First-principles data

- RhSi [Pnma, #62], Zr dissolved, chemical potentials bounded by the elemental phases or spontaneous vacancy formation, competing compounds not considered: optB86b-vdW on r²SCAN geometries (remark: the same calculation in r2SCAN missed its lab check; may not be converged with the cell's size; this route is in doubt) Q (V_Rh mechanism, equilibrium, Rh-rich, from the most stable site) 6.62 eV, activation energy for Rh-vacancy-mediated diffusion at equilibrium under Si-rich conditions, referenced to the most stable site 3.34 eV
- RhAl [Pm-3m, #221], Ga dissolved, chemical potentials bounded by the elemental phases or spontaneous vacancy formation, competing compounds not considered: r2SCAN meta-GGA (remark: this method missed its lab check; this route is in doubt) Q (V_Rh mechanism, equilibrium, Rh-rich, from the most stable site) 9.53 eV, activation energy for Rh-vacancy-mediated diffusion at equilibrium under Al-rich conditions, referenced to the most stable site 4.18 eV